Calculated properties

gaseous Y(EtCp)2, name: bis(ethylcyclopentadienyl)yttrium by binary-encounter-Bethe (BEB) theory on Hartree-Fock orbitals with an ωB97M-V threshold (remark: not checked against measurements; Hartree-Fock's electronic state may differ from DFT's) => ionization rate constant K_iz for Maxwellian electrons at T_e = 2 eV 6.7e-15 m³/s, ionization rate constant K_iz for Maxwellian electrons at T_e = 3 eV 2.3e-14 m³/s, ionization rate constant K_iz for Maxwellian electrons at T_e = 5 eV 8.2e-14 m³/s, ionization rate constant K_iz for Maxwellian electrons at T_e = 10 eV 3.1e-13 m³/s
gaseous Zr(NH2), name: amidozirconium by binary-encounter-Bethe (BEB) theory on Hartree-Fock orbitals with an ωB97M-V threshold (remark: not checked against measurements; Hartree-Fock's electronic state may differ from DFT's; a ground state's spin is unsure) => ionization rate constant K_iz for Maxwellian electrons at T_e = 2 eV 2.7e-15 m³/s, ionization rate constant K_iz for Maxwellian electrons at T_e = 3 eV 1e-14 m³/s, ionization rate constant K_iz for Maxwellian electrons at T_e = 5 eV 3.6e-14 m³/s, ionization rate constant K_iz for Maxwellian electrons at T_e = 10 eV 1.1e-13 m³/s